## Cu3LiSe4Ti [#215]
r2SCAN results
formation energy: -0.83 eV/atom